Ru(0001) (clean surface), reaction Hthd → thd* + H* (by O-H scission; Hthd = 2,2,6,6-tetramethyl-3,5-heptanedione (enol)), 1.57 nm² cell by optB88-vdW//r²SCAN+rVV10 (remark: r2SCAN+rVV10 missed its lab check on barriers) => activation energy E_a referenced to the adsorbed state 0.76 eV, energy of the transition state with respect to the separated reactants -1.09 eV
Co(0001) with 1.2×10¹⁴ cm⁻² Cl adsorbed on the terrace, etch step *CoCl2 + *Cl → CoCl3(g) (the Co is an adatom, and takes Cl from the terrace), 0.84 nm² cell by r²SCAN+rVV10 (remark: not checked against measurements; a higher saddle may lie on the way; the saddle may be that of another motion) => activation energy 0.31 eV, transition-state energy relative to the adsorbed products 0.25 eV
the reaction CCN* → CN* + C* on Si-terminated NiSi2(111) by harmonic transition-state theory on RPBE//rev-vdW-DF2 => log10 k_f(200 °C) in s⁻¹ -4.8, log10 k_f(300 °C) in s⁻¹ -1.5, log10 k_f(400 °C) in s⁻¹ 0.9, base-10 logarithm of the per-site reverse rate constant in s⁻¹ at 300 °C and unit coverages 4.3
underdense amorphous InGaZnO4 of density 5.53 g/cm³, O atom (bonded to 3 In and 1 Zn; 3.44 Å from the defect) at an O vacancy holding one H (charge -1; as H on metal; the missing O was bonded to 1 Ga and 2 Zn; nearest metals Ga at 1.8 Å, Zn at 2.1 Å, Zn at 2.6 Å, In at 2.9 Å and Ga at 3.1 Å) by HSE06 on r²SCAN geometries (remark: such values missed their lab check; a learned potential made the glass; the structure isn't a minimum in HSE06; it may ionize in a larger cell; metals trap two of the electrons, and in HSE06 such forms are almost never as stable as charge +1; includes a lasting rearrangement of the glass) => C_Q (e²qQ/h) of ¹⁷O 1.90 MHz
the gas-phase reaction [AlH2(NMe2)]2 → 2 AlH2(NMe2) by a collision-limit estimate on PBE0-D3(BJ) (remark: not checked against measurements) => log10 of the upper limit to the high-pressure-limit rate constant (s⁻¹) at 200 °C -5.8, log10 of the upper limit to the high-pressure-limit rate constant (s⁻¹) at 300 °C -1.4, log10 of the upper limit to the high-pressure-limit rate constant (s⁻¹) at 400 °C 1.6
rutile TiO2 with 1 Ta for Ti and 1 N for O in 16 formula units, lowest arrangement found, stress-free, space group Cm, the ideal rutile cell's axes a ≤ b by r²SCAN+rVV10 (remark: not checked against measurements; functionals disagree on how polar it is; undoped rutile TiO2 comes out much too soft; includes local shifts around the defects) => polar displacement parallel to a averaged over titanium sites 0.017 Å, mean Ti polar displacement ⟨u_b⟩ 0.017 Å, average Ti polar off-centering along c 0.001 Å
isolated system of one neutral vanadium atom and one neutral thallium atom, lowest electronic state found, spin-unrestricted by scalar-relativistic r²SCAN => net number of unpaired spins at a separation of 0.3 Å 0.00, net number of unpaired spins at a separation of 0.35 Å 0.00, net number of unpaired spins at a separation of 0.4 Å 0.00, net number of unpaired spins at a separation of 0.45 Å 0.00, net number of unpaired spins at a separation of 0.5 Å 0.00, net number of unpaired spins at a separation of 0.6 Å 2
isolated system of one neutral aluminum atom and one neutral rhodium atom, lowest electronic state found, spin-unrestricted by scalar-relativistic ωB97M-V (remark: unlike r2SCAN's) => net number of unpaired spins at a separation of 0.4 Å 0.00, net number of unpaired spins at a separation of 0.45 Å 0.00, net number of unpaired spins at a separation of 1 Å 0.00